Computed values

Formula, System, Theory, Remark, Result
the gas-phase protolysis InCl3 + CH3C(O)OH → In(CH3C(O)O)Cl2 + HCl, -, ωB97M-V//ωB97X-D3(BJ), this method missed its lab check on activation energies; the saddle lies below the separated products, activation enthalpy at 298 K relative to the separated reactants on the singlet surface -12.3 kJ/mol
amorphous ternary oxide containing gallium and zinc in a mole ratio of 2 to 1, "Zn atom (neighbours O at 1.97, 2.00 and 2.02 Å; H at 1.69 Å; nearest metal Zn at 2.91 Å; 1.69 Å from the defect) at an O vacancy holding one H (charge -1; as H on metal; the missing O was bonded to 2 Ga and 2 Zn; nearest metals Ga at 1.8 Å, Zn at 2.1 Å, Zn at 2.1 Å, Ga at 2.4 Å and Ga at 3.3 Å)", HSE06 on r2SCAN geometries, such values missed their lab check; a learned potential made the glass; metals trap two of the electrons; includes a lasting rearrangement of the glass, C_Q (e²qQ/h) of ⁶⁷Zn -16.4 MHz; EFG asymmetry parameter η 0.63
ZrBr2* on Al-terminated D0₂₃ (tI16) ZrAl3(110), -, rev-vdW-DF2, this method missed its lab check, "ΔE_f (vs. Zr(s), HBr(g), H2(g)) -4.13 eV"
a shorted capacitor of polar (Pca21) Hf0.5Zr0.5O2 (001) between W(110) electrodes, "8 cation planes thick, ordered alloy, bcc W strained to fit the film, abrupt single-domain model, polarization counted from cubic fluorite, with 1/2 N added for each outermost cation at its top interface, at the bottom electrode", LDA on r2SCAN+rVV10 geometries, the same calculation in r2SCAN+rVV10 missed its lab check; includes any change in the interface's bonding, electron barrier with polarization pointing away from the electrode minus that with it pointing toward the electrode -0.45 eV
hexagonal GaN, "boron atom occupying a gallium lattice site next to a nitrogen self-interstitial (B_Ga–N_i), charge +2, Cs symmetry, local vibrational mode: the 9th highest of 11, in a phonon gap", r²SCAN, "its lab check passed, but had no case like this", isotopic shift in harmonic frequency on replacing the defect's ¹⁴N with ¹⁵N -3.7 cm^-1; Δω_harm (¹¹B→¹⁰B at defect B) 1.6 cm^-1
Fe on In's site near the interface of amorphous HfO2 on amorphous In2O3, 3.0 Å into the amorphous In2O3 from interface 1, r²SCAN, one site in one model; a metastable level in HSE06; the glass itself may hold the carrier; includes a wider rearrangement of the stack; involves a charge at which the stack's own anions bond to each other, +2/+1 CTL referenced to the VBM of amorphous In2O3 0.52 eV
wurtzite AlN, "lithium atom occupying an aluminum lattice site next to a titanium atom occupying an aluminum lattice site (Li_Al–Ti_Al), net charge -2, electron spin 1/2, roughly Cs local symmetry", DD-PBE0 on HSE06 geometries, -, spin population summed over all Al atoms 0.05 electrons; spin population summed over all Li atoms 0.00 electrons; spin population summed over all N atoms 0.07 electrons; spin population summed over all Ti atoms 0.88 electrons
bond scission in Ta(CH3O)(NH2)* to give Ta(NH2)* and CH3O* on the N-terminated ε-TaN(10-11) slab, -, harmonic transition-state theory on optB88-vdW//rev-vdW-DF2, the same calculation in rev-vdW-DF2 missed its lab check on barriers, decadic logarithm of the forward rate coefficient in s⁻¹ at 200 °C 3.2; decadic logarithm of the forward rate coefficient in s⁻¹ at 300 °C 4.8; decadic logarithm of the forward rate coefficient in s⁻¹ at 400 °C 5.9; log10 of the backward rate constant in site⁻¹ s⁻¹ at 300 °C and unit coverages 7.4
ZB GaAs, "titanium atom occupying a gallium lattice site (Ti_Ga), charge 0, spin 1/2, about D2d symmetry, nucleus: As with 4 Ga at 2.45 to 2.46 Å, 6.18 Å from the atom with the most spin, mean of 4 alike", r2SCAN on HSE06 geometries, the isotropic part lacks core polarization; in a test radical the isotropic part was over 25% off the all-electron value, "isotropic part of the ⁷⁵As hyperfine interaction -3.07 MHz; b(⁷⁵As) (anisotropic hf term, A∥ = a + 2b) -1.06 MHz"
clean (001) face of TiSi2 in the C54 structure, "C atom (in C6MoO5; bonded to O and Mo; C-O 1.18 Å, C-Mo 2.02 Å) of reacted Mo(CO)6 (split into C6MoO5 (on Si and Ti) and O (on Si and Ti)), coverage = 0.64/nm2", r2SCAN on r2SCAN+rVV10 geometries, "the thin slab distorts; the surface is metastable, as it has a lower form; other products may be lower", Q_Bader of C (ground state) 0.81 e; atoms-in-molecules (AIM) charge on C with the core vacancy present and its charge counted 0.14 e; increase in the adsorbate's Bader electron population with the core hole (an overestimate of the charge transfer) 0.94
"Cd-doped SiGe (F-43m, 6.25% of Si sites substituted, 1.5×10²¹ cm⁻³)", "ordered alloy supercell, periodic charge-neutral doping, pristine r2SCAN lattice constants, SOC not included", r²SCAN, not checked against measurements, hole–dopant scattering potential (rms matrix element × cell volume) for states 0.80 Å⁻¹ apart and 0.36 eV from the band edge 220 eV Å³
amorphous ternary oxide containing indium and gallium in a mole ratio of 1 to 2, "Ga atom (bonded to 5 O; 3.00 Å from the defect) at interstitial H (charge -1; as H on metal; nearest metals Ga at 1.8 Å, In at 2.0 Å, In at 2.1 Å, Ga at 3.0 Å and Ga at 3.6 Å)", r²SCAN, such values missed their lab check; a learned potential made the glass; usually not the lowest form at this charge, gallium-71 quadrupolar coupling C_Q -9.9 MHz; EFG asymmetry parameter η 0.24
dissociation of adsorbed H2O2 into 2 adsorbed OH on Mo(110) with 12.5 preadsorbed CO per nm², cell cross-section 1.12 nm^2, optB88-vdW//rev-vdW-DF2, the same calculation in rev-vdW-DF2 missed its lab check on clean surfaces' barriers; no saddle was found on the path, "maximum energy along the proposed reaction path, relative to the adsorbed reactant 0.00 eV; ΔE from the separately adsorbed products to the top of the proposed path 4.66 eV"
the third transition state in the aqueous cleavage of the Si-N bond of Si(NH2)F2-N(SiH3)2 (a cluster model of silicon nitride) by HF2⁻ with NH4⁺, "3 further explicit waters, etchant at 1 mol/L, its parts already together, associative path; at this point: Si-F forms", ωB97M-V/SMD//B3LYP-D4, -, Wiberg bond index of the Si–N bond to the leaving group 0.71; partial charge on the central Si from IAO population analysis 1.93 e; leaving-nitrogen IAO charge -1.34 e; Wiberg bond index of the forming Si–F bond 0.09
bare NiAl(110), "ordered monolayer of the phosphonic acid C7H9O3P (R-PO(OH)2 → RPO3H* + ½ H2, R = benzyl), 3.46 molecules per nm², 2 per cell", optB88-vdW on rev-vdW-DF2 geometries, not checked against measurements, SAM formation energy per molecule vs the unfunctionalized surface and gas-phase precursor (negative if exothermic) -3.03 eV
perovskite BaZrO3 with 1 Zr substituting for Ba and 1 Ba vacancy per 8 formula units, "lowest-energy configuration found, zero stress, Pmm2, pseudocubic axes a ≤ b ≤ c", PBEsol, "the same calculation in r2SCAN+rVV10 missed its lab check; the cell is polar, so this may be a frozen ferroelectric's response", soft-mode frequency along the a axis 227 cm^-1; soft-mode frequency along the b axis 216 cm^-1; soft-mode frequency ω_s in the c direction 62 cm^-1; soft-mode share of the a-axis lattice permittivity 0.27; soft-mode fraction of the ionic dielectric constant along b 0.26; Δε_soft/ε_ion along c 0.20